Calculated properties

At the r2SCAN+U level, MnIn(BO3)2 [P-1] shows a mean Bader charge (Mn) of 1.92 e, a mean Bader charge (In) of 2.06 e, a mean Bader charge (B) of 2.42 e and a mean Bader charge (O) of -1.47 e.

At the DFT-r2SCAN level, AuBaGa2Sn [Imm2] shows a mean Bader charge (Ba) of 1.27 e, a mean Bader charge (Au) of -1.11 e, a mean Bader charge (Ga) of -0.07 e and a mean Bader charge (Sn) of -0.02 e.

At the DFT-r2SCAN level, Au8CuGa2 [C2/m] shows a mean Bader charge (Cu) of 0.24 e, a mean Bader charge (Au) of -0.21 e and a mean Bader charge (Ga) of 0.72 e.

According to DFT-r2SCAN, Fe4ScZn [F-43m] has a mean Bader charge (Sc) of 1.51 e, a mean Bader charge (Fe) of -0.35 e and a mean Bader charge (Zn) of -0.12 e.

According to DFT-r2SCAN, MnS6Ti3 [R-3] has a mean Bader charge (Mn) of 1.27 e, a mean Bader charge (Ti) of 1.77 e and a mean Bader charge (S) of -1.09 e.

According to DFT-r2SCAN, Bi2O6PdZn [R3] has a mean Bader charge (Bi) of 1.95 e, a mean Bader charge (Zn) of 1.40 e, a mean Bader charge (Pd) of 1.45 e and a mean Bader charge (O) of -1.12 e.

At the r2SCAN+rVV10 level, Hg2I6In2Th [C2/m] shows a mean Bader charge (Hg) of -0.03 e, a mean Bader charge (In) of 0.66 e, a mean Bader charge (Th) of 2.20 e and a mean Bader charge (I) of -0.58 e.

At the DFT-r2SCAN level, FeGaNd3Se7 [P63] shows a mean Bader charge (Nd) of 1.90 e, a mean Bader charge (Fe) of 0.96 e, a mean Bader charge (Ga) of 1.09 e and a mean Bader charge (Se) of -1.11 e.

According to DFT-r2SCAN, Ag2As2Si [I-42d] has a mean Bader charge (Ag) of 0.17 e, a mean Bader charge (Si) of 1.38 e and a mean Bader charge (As) of -0.86 e.

According to DFT-r2SCAN, MoSi2-type PdZr2 [I4/mmm] has a mean Bader charge (Pd) of -1.55 e.

According to DFT-r2SCAN, Au3In2Ga2 [C2/m] has a mean Bader charge (Au) of -0.84 e, a mean Bader charge (In) of 0.71 e and a mean Bader charge (Ga) of 0.54 e.

According to DFT-r2SCAN, C8Re3U5 [P4/mbm] has a mean Bader charge (U) of 1.87 e, a mean Bader charge (Re) of 0.93 e and a mean Bader charge (C) of -1.52 e.

According to DFT-r2SCAN, AuCa4Pt2 [R-3m] has a mean Bader charge (Ca) of 1.34 e, a mean Bader charge (Pt) of -2.06 e and a mean Bader charge (Au) of -1.23 e.

At the r2SCAN+rVV10 level, BrCl3Rb [P1] shows a mean Bader charge (Rb) of 0.88 e, a mean Bader charge (Br) of 0.13 e and a mean Bader charge (Cl) of -0.34 e.

According to r2SCAN+rVV10, RbLi2Br3 [Immm] has a mean Bader charge (Rb) of 0.85 e, a mean Bader charge (Li) of 0.90 e and a mean Bader charge (Br) of -0.89 e.

According to DFT-r2SCAN, La2Rh3Sb2 [I213] has a mean Bader charge (La) of 1.54 e, a mean Bader charge (Rh) of -0.80 e and a mean Bader charge (Sb) of -0.35 e.